Within DFT-r2SCAN, the (001) surface of Ti2NbP (space group Cmcm) (ending in NbP over Ti and, on the other side, ending in Ti over Ti) is found to have a surface energy averaged over both terminations of 2.55 J m-2 and an average isotropic surface stress (positive = tensile) of 2.0 N/m.
Within DFT-r2SCAN, the (10-10) surface of CaNiAl9 (space group P63/mmc) (ending in 2 Ca over Al and, on the other side, ending in Al over 4 Al) is found to have a surface energy averaged over both terminations of 1.03 J m-2 and an average isotropic surface stress (positive = tensile) of -0.3 N/m.
The (1 0 0) surface of Ru2YZn20 (space group Fd-3m) (terminated by 4 Zn over Zn and, on the other side, terminated by 2 Zn over YZn4) was studied in DFT-r2SCAN, where its surface energy averaged over both terminations equals 1.40 J m-2 and its average isotropic surface stress (positive = tensile) equals 0.9 N/m.
Within DFT-r2SCAN, the (1 0 1) surface of β-Fe2O5P (terminated by O over 3 O and, on the other side, terminated by O over 3 Fe) is found to have a surface energy averaged over both terminations of 1.71 J m-2 and an average isotropic surface stress (positive = tensile) of 2.3 N/m.
Within DFT-r2SCAN, the (111) surface of Mg2RhPt (space group Fm-3m) (ending in Rh over Mg and, on the other side, ending in Mg over Pt) is found to have a surface energy averaged over both terminations of 2.08 J m-2 and an average isotropic surface stress (positive = tensile) of 0.9 N/m.
Within r²SCAN+rVV10, the (10-11) surface of GaHgSbTe (space group R3m) (terminated by Te over Ga and, on the other side, terminated by Hg over Sb) is found to have a surface energy averaged over both terminations of 0.54 J m-2 and an average isotropic surface stress (positive = tensile) of 0.4 N/m.
Within DFT-r2SCAN, the (001) surface of La2Mg4IrPd (space group Amm2) (ending in half a plane of La over 2 Mg and Ir and, on the other side, ending in half a plane of La over La, 2 Mg and Pd) is found to have a surface energy averaged over both terminations of 0.91 J m-2 and an average isotropic surface stress (positive = tensile) of 1.0 N/m.
The (0 0 1) surface of CO5Ti4 (space group C2/m) (terminated by O over Ti and, on the other side, terminated by O over O and Ti) was studied in r²SCAN+U, where its surface energy averaged over both terminations equals 1.02 J m-2 and its average isotropic surface stress (positive = tensile) equals -0.5 N/m.
Within DFT-r2SCAN, the (1 0 1) surface of Ag2BInSe4 (space group I-4) (terminated by Ag over Se and, on the other side, terminated by Se over B, Se and In) is found to have a surface energy averaged over both terminations of 0.25 J m-2 and an average isotropic surface stress (positive = tensile) of 0.3 N/m.
The (1 1 1) surface of L21 Co2GaMn (terminated by a half layer of Co over Mn and, on the other side, terminated by a half layer of Co over Ga) was studied in DFT-r2SCAN, where its surface energy averaged over both terminations equals 2.33 J m-2 and its average isotropic surface stress (positive = tensile) equals 0.5 N/m.
Within DFT-r2SCAN, the (1 0 0) surface of MnNiPtV (space group Pmmm) (terminated by VPt over MnNi and, on the other side, terminated by MnNi over VPt) is found to have a surface energy averaged over both terminations of 2.40 J m-2 and an average isotropic surface stress (positive = tensile) of 1.4 N/m.
The (103) surface of ScRuSn (space group I4/mmm) (ending in Sc over Ru and, on the other side, ending in Sn over Ru) was studied in DFT-r2SCAN, where its surface energy averaged over both terminations equals 1.63 J m-2 and its average isotropic surface stress (positive = tensile) equals 0.6 N/m.